At the EAM (force field) level, the (010) surface of Fe3Ni2 (Fmmm) (3.8 Å film) shows a surface energy of 1.64 J/m².

According to PBE, the (100) facet of YFe$_2$Si$_2$ (I4/mmm) (d$_{slab}$ = 3.9 Å) (remark: doubtful: it includes the strain energy of another functional's geometry) has a surface energy of 2.21 J/m².

At the r2SCAN level, the (010) facet of Sc$_2$TiSiO$_7$ (Cm) (d$_{slab}$ = 8.7 Å) shows a surface energy of 1.38 J/m².

According to AM05, the (001) facet of rutile germania (P4$_2$/mnm) (d$_{slab}$ = 7.2 Å) (remark: doubtful: it includes the strain energy of another functional's geometry) has a surface energy of 2.19 J/m².

At the PBEsol level, the (100) facet of Ni$_2$GeSi (P2$_1$) (d$_{slab}$ = 4.6 Å) shows a surface energy of 0.89 J/m².

According to PET-MAD-S 1.6 (machine-learned potential), the (11$\bar{2}$0) facet of Ga$_2$AlBAs$_4$ (P3m1) (d$_{slab}$ = 5.8 Å) has a surface energy of 0.60 J/m².

At the SevenNet-l3i5 (machine-learned potential) level, the (11$\bar{2}$0) facet of TaNbC$_2$ (P$\bar{6}$m2) (d$_{slab}$ = 7.4 Å) shows a surface energy of 1.94 J/m².

At the PBE level, the (11-20) surface of η-Hf3N2 (R-3m) (8.0 Å film) shows a surface energy of 2.41 J/m².

According to PBE, the (001) facet of W$_2$MoSi$_6$ (Fmmm) (d$_{slab}$ = 13.6 Å) (remark: doubtful: it includes the strain energy of another functional's geometry) has a surface energy of 2.27 J/m².

At the MACE-MPA-0 (machine-learned potential) level, the (110) surface of RhAl3 (P4/mmm) (8.1 Å film) shows a surface energy of 1.27 J/m².

According to r2SCAN+rVV10, the (100) facet of AgCuAl (Imm2) (d$_{slab}$ = 6.0 Å) (remark: doubtful: it includes the strain energy of another functional's geometry) has a surface energy of 1.63 J/m².

At the PBE level, the (100) surface of orthorhombic Cu2GeSe3 (Imm2) (4.0 Å film) shows a surface energy of 0.23 J/m².

At the MACE-MPA-0 (machine-learned potential) level, the (11$\bar{2}$0) facet of TaP (tantalum phosphide) (P$\bar{6}$m2) (d$_{slab}$ = 8.3 Å) shows a surface energy of 2.03 J/m².

According to LDA, the (010) facet of MgZn$_3$O$_4$ (Cm) (d$_{slab}$ = 4.9 Å) (remark: doubtful: it includes the strain energy of another functional's geometry) has a surface energy of 1.36 J/m².

At the PBE level, the (001) surface of rock-salt LaSb (Fm-3m) (16.4 Å film) shows a surface energy of 0.48 J/m².

According to PET-MAD-S 1.6+D3(BJ) (machine-learned potential), the (11$\bar{2}$0) facet of CsKBr$_2$ (R$\bar{3}$m) (d$_{slab}$ = 9.9 Å) has a surface energy of 0.28 J/m².

According to PBEsol, the (001) facet of orthorhombic platinum silicide (d$_{slab}$ = 8.9 Å) has a surface energy of 1.73 J/m².

At the r2SCAN+D3(BJ) level, the (11-20) surface of HgMg3S2Se2 (P3m1) (8.3 Å film) (remark: doubtful: it includes the strain energy of another functional's geometry) shows a surface energy of 0.57 J/m².

At the PET-OMat-S (machine-learned potential) level, the (10$\bar{1}$0) facet of Mg$_2$CdZn$_3$O$_6$ (P31m) (d$_{slab}$ = 5.0 Å) shows a surface energy of 1.10 J/m².

At the PW91 level, the (100) surface of Cu4Al3 (C2/m) (4.2 Å film) (remark: doubtful: it includes the strain energy of another functional's geometry) shows a surface energy of 1.56 J/m².

According to r2SCAN, the (11$\bar{2}$0) facet of AgAl (P$\bar{6}$m2) (d$_{slab}$ = 10.4 Å) (remark: doubtful: it includes the strain energy of another functional's geometry) has a surface energy of 0.93 J/m².

At the SevenNet-l3i5 (machine-learned potential) level, the (010) facet of PdNiTe$_4$ (C2/m) (d$_{slab}$ = 6.0 Å) shows a surface energy of 0.38 J/m².

At the PET-OMat-S (machine-learned potential) level, the (100) facet of D0a MoNi$_3$ (d$_{slab}$ = 8.3 Å) shows a surface energy of 2.36 J/m².

According to SevenNet-0 (machine-learned potential), the (010) surface of RhIrO4 (Cmmm) (12.9 Å film) has a surface energy of 0.86 J/m².